Computed values

Hf2N2S (P63/mmc, #194) was studied in PBE, where its elastic stiffness c13 equals 99.04 GPa, its elastic stiffness c33 equals 266.7 GPa, its elastic stiffness c44 equals 75.45 GPa, its Poisson's ratio (Hill) equals 0.312, its polycrystalline longitudinal elastic wave velocity vl equals 5.263 km/s and its polycrystalline transverse sound velocity equals 2.752 km/s.
Within r2SCAN, In2TeSe (P4/mmm) is found to have a polycrystalline transverse sound velocity of 1.896 km/s and a Debye temperature ΘD from the average sound velocity of 208.1 K.
Within PBE, Ge_As in a sheet of BAs (1-in-16 replacement) (remark: doubtful: it includes the strain energy of another functional's geometry) is found to have a substitution energy E_sub of 1.00 eV.
In2S3 (P61) was studied in PET-OMat-S (machine-learned potential), where its formation enthalpy equals -0.57 eV/atom. When In2S3 (SOL-A) is measured, the formation enthalpy is -85 kcal/mol, or -0.737 eV/atom (298 K).
ZrTe5 (Cmcm, #63) was studied in MACE-MPA-0+D3(BJ) (machine-learned potential), where its formation enthalpy equals -0.48 eV/atom.
Al_Sn in SnSi7 (P3m1, #156) (1-in-4 replacement) was studied in PBEsol, where its substitution energy E_sub equals -0.17 eV.
Within r2SCAN, the (110) InSb surface (14.1 Å thick film) is found to have a computed minimum direct energy gap of 0.795 eV. In experiments on bulk InSb (zincblende, F-43m), the band gap is 0.18 eV (298 K).
Within PBEsol, Cu substituting for Pt (site 2 of 2) in CoPt2NiAl4 (Amm2) (under +1.5% of biaxial strain in the (001) plane (on the ordered crystal's own axes), 25% Cu) is found to have a length of lattice vector a of 4.331 angstrom, a cell length b of 5.698 angstrom, a unit-cell parameter c of 8.453 angstrom, a mean distance between the dopant and its 14 nearest neighbours of 2.735 angstrom and a relative change in volume per atom of -1.164 %.
Within PBE, Ga substituting for Si (site 4 of 5) in Ge3Si5 (R3m) (1 in 20) is found to have a length of lattice vector a of 3.949 angstrom, a unit-cell parameter c of 38.80 angstrom, a mean distance between the dopant and its 4 nearest neighbours of 2.428 angstrom and a relative change in volume per atom of 0.697 %.
Within PBEsol, neutral V_O in rutile GeO2 (germanium-rich, 24 atoms/cell) is found to have an E_form of 2.04 eV.
Within PBE, the (100) Nb2AsP surface (Imm2, #44) (5.1 Å thick film) is found to have a mean NN distance of 2.492 angstrom, a vertical distance between the film's topmost and bottommost nuclei of 3.669 angstrom and a shortest interatomic distance of 2.372 angstrom.
Within Stillinger-Weber (force field), Cd4SeSTe2 (Pm) is found to have an enthalpy of mixing ΔH_mix from the P3m1 end members Cd2STe and Cd2SeTe of 0.190 meV/atom.